rutile tin dioxide (P4_2/mnm), boron dopant on a tin site, net charge -1, off-centre B in the optimised geometry, akin to an interstitial with an adjacent vacancy by PBEsol → B–O distance (6th nearest O among the neighbors of B and of its original site) 2.98 Å, B–O stretching force constant for the 6th nearest O among the neighbors of B and of its initial site -0.7 eV/Å²
B1 magnesium oxide, boron dopant on a magnesium site, neutral, off-center B, 1 unpaired electron by r2SCAN → boron–oxygen separation (3 closest O atoms neighbouring B or its initial position) 1.55 Å, spring constant for stretching between boron and each of the 3 closest oxygen atoms adjacent to it or to its initial position 6.2 eV/Å², distance r(B–O) to the 4th–6th closest O (counting the neighbours of B and those of its starting position) 2.73 Å, longitudinal spring constant between boron and its 4th through 6th nearest oxygen atoms among the neighbors of its relaxed and initial positions 0.1 eV/Å²
ZnInGaO4 (R3m), B on Ga's site, ordered model, charge +2, B relaxed off the site by r2SCAN → B–O distance (5th nearest O among the neighbors of B and of its original site) 2.37 Å, B–O stretching force constant for the 5th nearest O among the neighbors of B and of its initial site 2.1 eV/Å²
bixbyite indium oxide, boron at an interstitial site, charge state +3 by HSE06 → B–O distance to the 2 nearest O neighbors 1.47 Å, B–O bond-stretching stiffness for each of the 2 O atoms closest to B 11.8 eV/Å², B–O distance (3rd to 4th nearest O atoms) 1.50 Å, B–O stretching force constant for the 3rd to 4th nearest O atoms 7.9 eV/Å², nearest-neighbor B–In distance 2.64 Å, bond-stretching force constant k between B and its nearest In neighbor 5.5 eV/Å²